Simulation summary

| formula | system | theory | remark | ⁶⁷Zn C_Q [MHz] | quadrupolar asymmetry parameter η_Q |
|---|---|---|---|---|---|
| low-density a-InGaZnO4 (ρ = 5.24 g/cm³) | Zn atom (bonded to 5 O; 3.93 Å from the defect) at an O vacancy holding one H (charge +1; as H on metal; the missing O was bonded to 2 In, 1 Ga and 1 Zn; nearest metals Ga at 1.8 Å, Zn at 2.0 Å, In at 2.5 Å, In at 3.1 Å and In at 3.7 Å) | r²SCAN | such values missed their lab check; a learned potential made the glass | 5.8 | 0.61 |